rev-vdW-DF2 run on D022 NbAl3 [I4/mmm], (100)-oriented surface, film 9.6 angstroms in thickness (remark: doubtful: it includes the strain energy of another functional's geometry) finished: γ_surf = 2.20 J/m²
GAM run on ZnBi2MnO6 [R3], neutral H interstitial, 30-atom cell, from the pure elements (remark: doubtful: it includes the strain energy of another functional's geometry) finished: E_f = 0.08 eV
r2SCAN+D3(BJ) run on ordered HfSe0.5Te1.5 [P-3m1], neutral interstitial Li atom (Li_i), supercell size: 36 atoms, reference: pure elements finished: E_f = -1.49 eV
DFT-PBEsol run on IrCo2Ag [R-3m], (11-20) surface, 6.6 Å film finished: work function φ = 4.51 eV
DFT-r2SCAN run on Sn3InGe11C3 [P1], distant dopant pair (remark: doubtful: the cells may differ in a second way, such as a distortion that only some of them made, so their differences needn't come from the stated change) finished: pair interaction energy (negative = attractive) = -1.127 eV
SevenNet-0 (machine-learned potential) run on Sc2SiGeO7 [P21] finished: cell volume per atom = 12.2 Å³ per atom
DFT-PBEsol run on Tl2HfCl4IBr [Cm] finished: crystal density = 5.727 g cm⁻³, avg. NN distance rNN = 2.685 Å, cell parameter a = 12.98 Å, lattice constant b = 7.003 Å, unit cell dimension c = 7.139 Å, lattice parameter β (conventional cell) = 123.2 deg
GW (G0W0 from r2SCAN) run on Sc3GaAlN5 [R3m] finished: theoretical width of the largest electronic gap close to EF = 1.700 eV, theoretical electronic gap between occupied and empty levels = 1.700 eV
DFT-HSE06 run on Ga2AlBAs4 [Cm], (010)-oriented surface, film 3.8 angstroms in thickness finished: theoretical minimum vertical band gap = 2.531 eV
DFT-r2SCAN run on Pb7SSe2Te4 [P1], neutral native Pb interstitial (Pb_i), supercell size: 28 atoms, reference: pure elements (remark: doubtful: it includes the strain energy of another functional's geometry) finished: E_f = 2.73 eV
DFT-PBEsol run on CoNi3Cu2Al6 [Amm2] finished: cell parameter a = 2.867 Å, lattice constant b = 5.811 Å, unit cell dimension c = 17.27 Å
DFT-r2SCAN run on FrMnSb [P4/nmm], Ge substituting for Sb, 1 in 8 finished: net magnetic moment of the simulation cell (spin only) = 1 Bohr magnetons, largest local magnetic moment (spin contribution) = 4.403 Bohr magnetons
DFT-r2SCAN run on Sr3TiAl2O9 [P-3m1], neutral O vacancy (next to 2 Al), 45-atom cell finished: average outward displacement of the defect's nearest neighbors = 0.220 Å, largest displacement of a host atom = 0.221 Å
DFT-HSE06 run on Na2ThF6 [P-31m], (11-20)-oriented surface, film 11.3 angstroms in thickness finished: γ_surf = 0.47 J/m²
DFT-r2SCAN run on Cd2HgSe2Te [Cm], (010)-oriented surface, film 8.8 angstroms in thickness finished: conduction band minimum below the vacuum level = 4.27 eV
SevenNet-l3i5 (machine-learned potential) run on Zr6FeSb2 [P31m], Ta substitutional on Zr (Ta_Zr) (14-fold site), 1 out of 18 finished: substitutional energy = 0.27 eV